CsCl-type TiCo was studied in MACE-MPA-0 (machine-learned potential), where its ΔE relative to P-6m2 equals -321.5 meV/atom.

YAgO2 (space group P6_3/mmc) was studied in WC, where its ΔE relative to P-6m2 equals -331.1 meV/atom.

Within PET-OMAD-S (machine-learned potential), InGaN2 (space group Pna21) is found to have a ΔE relative to P-6m2 of -287.5 meV/atom.

Within DFT-LDA, SiC (space group P-6m2) (started as WC type) (remark: doubtful: it includes the strain energy of another functional's geometry) is found to have a ΔE relative to P-6m2 of 706.9 meV/atom.